Relaxed structures from a DFT study of a free-standing (100) film of 12 cation layers cut from α-PbO2-type (Pbcn) GeO2; indexed on a 4.3 × 5.3 × 4.8 Å cell, bare

They can include metastable forms, forms that only their symmetry keeps from distorting, and reference structures, such as a clean host or a free molecule. Many lattices were held, and may come from another functional. Learned potentials proposed many of the starting structures, and made any amorphous part.

A film (24 Ge and 48 O atoms), relaxed in r2SCAN+rVV10:
72
Lattice="4.773 0 0 0 5.3237 0 0 0 40.4" pbc="T T F"
O 0.445 0.294 7.015
O 1.035 3.202 7.153
Ge 0.638 1.728 7.923
Ge 0.97 4.5 8.414
O 1.776 0.795 9.091
O 4.23 4.676 9.28
O 4.465 2.083 9.452
O 1.98 3.348 9.545
Ge 3.575 3.543 10.452
Ge 1.189 1.849 10.59
O 2.803 2.049 11.459
O 0.355 3.256 11.549
O 2.742 4.745 11.649
O 0.368 0.586 11.655
Ge 3.571 0.83 12.657
Ge 1.188 4.481 12.666
O 1.996 0.608 13.658
O 4.385 4.721 13.666
O 4.384 2.051 13.818
O 2.005 3.256 13.808
Ge 1.184 1.819 14.819
Ge 3.572 3.497 14.814
O 2.756 2.059 15.819
O 0.372 3.259 15.815
O 0.371 0.596 15.97
O 2.756 4.72 15.966
Ge 3.572 0.837 16.969
Ge 1.186 4.48 16.97
O 2.001 0.596 17.972
O 4.387 4.718 17.97
O 4.388 2.057 18.122
O 2.001 3.258 18.122
Ge 1.187 1.818 19.123
Ge 3.573 3.498 19.123
O 2.759 2.057 20.125
O 0.373 3.258 20.124
O 0.374 0.596 20.275
O 2.761 4.719 20.276
Ge 3.576 0.837 21.277
Ge 1.19 4.479 21.277
O 2.006 0.596 22.278
O 4.392 4.719 22.278
O 4.394 2.058 22.428
O 2.006 3.259 22.43
Ge 1.193 1.818 23.431
Ge 3.581 3.497 23.43
O 2.767 2.057 24.43
O 0.379 3.257 24.434
O 0.381 0.594 24.581
O 2.77 4.718 24.585
Ge 3.583 0.835 25.581
Ge 1.199 4.479 25.586
O 2.011 0.602 26.582
O 4.406 4.721 26.592
O 4.397 2.045 26.742
O 2.013 3.256 26.733
Ge 1.201 1.824 27.743
Ge 3.591 3.496 27.734
O 2.771 2.067 28.744
O 0.372 3.232 28.752
O 0.433 0.604 28.94
O 2.758 4.721 28.851
Ge 3.593 0.804 29.81
Ge 1.206 4.434 29.948
O 2.096 0.57 30.947
O 4.384 4.628 30.855
O 1.861 3.301 31.12
O 4.18 1.858 31.308
Ge 3.375 3.476 31.986
Ge 3.042 0.924 32.476
O 3.44 4.774 33.247
O 2.853 2.358 33.385

A film (24 Ge and 48 O atoms), relaxed in r2SCAN+rVV10:
72
Lattice="4.773 0 0 0 5.3237 0 0 0 40" pbc="T T F"
O 0.45 0.297 6.993
O 1.038 3.205 7.131
Ge 0.642 1.731 7.901
Ge 0.975 4.503 8.392
O 1.78 0.798 9.068
O 4.234 4.679 9.259
O 4.468 2.086 9.43
O 1.984 3.351 9.522
Ge 3.579 3.545 10.429
Ge 1.192 1.852 10.567
O 2.806 2.052 11.437
O 0.358 3.258 11.526
O 0.371 0.589 11.632
O 2.745 4.747 11.625
Ge 3.574 0.832 12.634
Ge 1.191 4.483 12.643
O 1.998 0.61 13.635
O 4.387 4.724 13.643
O 4.386 2.054 13.793
O 2.008 3.258 13.784
Ge 1.185 1.821 14.794
Ge 3.574 3.5 14.789
O 2.758 2.062 15.794
O 0.374 3.262 15.79
O 0.372 0.599 15.944
O 2.757 4.723 15.94
Ge 3.572 0.839 16.942
Ge 1.186 4.483 16.944
O 2.001 0.599 17.945
O 4.387 4.722 17.943
O 4.387 2.061 18.093
O 2 3.261 18.094
Ge 1.185 1.821 19.094
Ge 3.572 3.501 19.095
O 2.757 2.061 20.095
O 0.371 3.262 20.095
O 0.37 0.6 20.245
O 2.757 4.723 20.246
Ge 3.571 0.84 21.246
Ge 1.185 4.483 21.246
O 2 0.6 22.247
O 4.387 4.723 22.247
O 4.387 2.062 22.397
O 2 3.262 22.397
Ge 1.185 1.822 23.397
Ge 3.572 3.502 23.398
O 2.758 2.063 24.399
O 0.371 3.262 24.399
O 0.37 0.601 24.547
O 2.756 4.724 24.548
Ge 3.572 0.839 25.549
Ge 1.185 4.486 25.549
O 1.999 0.605 26.547
O 4.386 4.721 26.547
O 4.389 2.06 26.704
O 2.003 3.266 26.704
Ge 1.19 1.83 27.703
Ge 3.576 3.496 27.703
O 2.756 2.054 28.708
O 0.37 3.273 28.708
O 0.369 0.59 28.838
O 2.755 4.737 28.838
Ge 3.559 0.79 29.851
Ge 1.173 4.538 29.851
O 2.002 0.626 30.906
O 4.446 1.967 30.942
O 2.059 3.361 30.942
O 4.389 4.702 30.906
Ge 1.282 2.046 31.968
Ge 3.668 3.282 31.967
O 2.705 2.16 33.007
O 0.319 3.17 33.007

A film (24 Ge and 48 O atoms), relaxed in r2SCAN+rVV10:
72
Lattice="4.773 0 0 0 5.3237 0 0 0 39.7" pbc="T T F"
O 0.348 0.502 6.998
O 2.735 4.817 6.998
Ge 3.699 0.615 8.038
Ge 1.312 4.704 8.038
O 2.089 0.696 9.064
O 4.418 2.035 9.1
O 2.031 3.284 9.1
O 4.476 4.624 9.064
Ge 1.203 1.872 10.155
Ge 3.589 3.448 10.155
O 2.785 2.072 11.168
O 0.399 3.248 11.168
O 0.4 0.608 11.299
O 2.787 4.713 11.299
Ge 3.608 0.832 12.305
Ge 1.221 4.489 12.304
O 2.034 0.602 13.304
O 4.421 4.72 13.304
O 4.417 2.056 13.463
O 2.03 3.265 13.463
Ge 1.217 1.822 14.461
Ge 3.603 3.5 14.461
O 2.787 2.061 15.464
O 0.401 3.262 15.464
O 0.403 0.6 15.614
O 2.79 4.723 15.614
Ge 3.604 0.841 16.616
Ge 1.217 4.483 16.616
O 2.032 0.601 17.618
O 4.419 4.724 17.618
O 4.418 2.062 17.77
O 2.032 3.263 17.77
Ge 1.217 1.821 18.771
Ge 3.603 3.504 18.772
O 2.788 2.063 19.773
O 0.402 3.263 19.773
O 0.401 0.602 19.926
O 2.788 4.724 19.926
Ge 3.603 0.843 20.928
Ge 1.216 4.484 20.927
O 2.031 0.602 21.929
O 4.417 4.725 21.929
O 4.417 2.064 22.081
O 2.031 3.264 22.081
Ge 1.216 1.823 23.083
Ge 3.602 3.505 23.083
O 2.788 2.064 24.085
O 0.401 3.264 24.085
O 0.399 0.603 24.235
O 2.785 4.726 24.235
Ge 3.601 0.842 25.238
Ge 1.214 4.487 25.238
O 2.027 0.608 26.236
O 4.414 4.722 26.236
O 4.417 2.062 26.395
O 2.031 3.268 26.395
Ge 1.218 1.831 27.395
Ge 3.604 3.499 27.395
O 2.783 2.056 28.401
O 0.396 3.274 28.401
O 0.394 0.591 28.532
O 2.78 4.739 28.532
Ge 3.584 0.791 29.545
Ge 1.198 4.539 29.544
O 2.026 0.629 30.6
O 4.47 1.968 30.636
O 2.084 3.364 30.636
O 4.413 4.703 30.6
Ge 1.307 2.049 31.662
Ge 3.693 3.283 31.662
O 2.729 2.162 32.702
O 0.343 3.17 32.702
